LaCoGeN in P4/nmm, #129, neutral vacant Co site (Va_{Co}), 32-atom cell; rev-vdW-DF2; N(E) within ~0.4 eV of EF: 0.521 states/eV per atom
InPd4Sb3, (010)-cut slab, about 11 Å thick (on the ordered crystal's own axes), with As for the outermost Sb; mBEEF; N(E) within ~0.2 eV of EF: 0.527 states/eV per atom
Ag4Cu in R-3m, (0001) surface, 11.4 Å film; DFT-r2SCAN; surface formation energy: 0.87 J/m^2
(0 1 0) ScZr5Rh6 surface in Cmmm, #65, 13.8 Å film; DFT-r2SCAN; nearest-neighbor distance averaged over all atoms: 2.756 Å; vertical distance between the film's topmost and bottommost nuclei: 11.71 Å; shortest interatomic distance d_min: 2.637 Å
(0 1 0) Mg6S5Se surface in C2/m, #12, 16.6 Å film; DFT-PBEsol; electron affinity: 3.36 eV
MgSc4Ag in P4/mmm; DFT-PBEsol (remark: without LO-TO splitting); highest optical phonon frequency at Γ: 240 cm-1
Ca2Rh2SnSiN2 in P21/m, #11; PET-OMAD-S (machine-learned potential); E_f: -0.80 eV atom⁻¹
cubic Laves phase TiCo2, Hf replacing Co (Hf_{Co}), 1 in 16; optB86b-vdW (remark: doubtful: it includes the strain energy of another functional's geometry); substitutional energy: 1.11 eV
Cr3Si-type Nb3Pt, Y replacing Nb (Y_{Nb}), 1 in 24; r2SCAN+D3(BJ)-ATM; N(E) within ~0.4 eV of EF: 0.957 states/eV per atom
(0 1 0) TlF surface in Pmmn, #59, 8.9 Å film; DFT-PBEsol; calculated Eg (direct): 3.447 eV
(0 0 1) β-CsBiS2 surface, 3.6 Å film; DFT-r2SCAN; calculated band-gap energy: 2.42 eV [measured: bulk CsBiS2 (β, CsSbS2 type, P21/c): band gap = 1.43 eV]
La4Rh in I41/amd, #141, Sr replacing La (Sr_{La}), 1 in 24; DFT-PBEsol; N(E) within ~0.4 eV of EF: 1.260 states/eV per atom
YPt2Cu2 in I4/mmm, #139, neutral Pt-on-Cu antisite (Pt_{Cu}), 25-atom cell; r2SCAN+SOC; N(E) within ~0.4 eV of EF: 0.340 states/eV per atom
RhPtGe2 in Pmn21, (100) surface, 9.1 Å film; DFT-r2SCAN; nearest-neighbor distance averaged over all atoms: 2.438 Å; vertical distance between the film's topmost and bottommost nuclei: 7.271 Å; shortest interatomic distance d_min: 2.394 Å
Zr4RhCu3 in R-3m, #166, neutral vacant Cu site (Va_{Cu}) (next to 6 Cu and 8 Zr), 32-atom cell; DFT-HSE06; N(E) within ~0.4 eV of EF: 0.665 states/eV per atom
lithium niobate-type ZnGeO3, Cd replacing Zn (Cd_{Zn}), 1 in 8; PET-OMAD-S (machine-learned potential); substitutional energy: 1.18 eV
(1 0 0) Ga5As4Sb surface in I-4m2, #119, 6.1 Å film; HISS; electron affinity: 4.58 eV
Ni6AuAg3In2 in P3m1, #156; DFT-r2SCAN; cell length a: 4.934 Å; c: 8.963 Å; density ρ: 9.688 g cm⁻³; nearest-neighbor distance averaged over all atoms: 2.546 Å; In–neighbour distance averaged over the 9 closest atoms: 2.729 Å
Sc4As3S in Cmmm, #65, neutral S-on-As antisite (S_{As}) (site 1 of 2), 32-atom cell; HISS; N(E) within ~0.4 eV of EF: 0.228 states/eV per atom
LaTiO3 in P-1, #2, neutral vacant La site (Va_{La}), 30-atom cell; r2SCAN+SOC (remark: doubtful: the average over energy may be far from the value at the Fermi level itself, and can even change the other way); N(E) within ~0.4 eV of EF: 0.158 states/eV per atom
Pd5O8 in F-43m, #216; MACE-MPA-0 (machine-learned potential); bulk modulus K: 109 GPa
Y8CP3Se3 in R-3m, #166; SCAN+rVV10; N(E) within ~0.4 eV of EF: 0.450 states/eV per atom
(1 0 0) ScNi2P2 surface in I4/mmm, #139, 5.6 Å film; DFT-PBEsol; surface formation energy: 1.77 J/m^2
(1 1 0) MgPtCuIn surface in F-43m, #216, 11.2 Å film; r2SCAN+SOC; surface formation energy: 1.02 J/m^2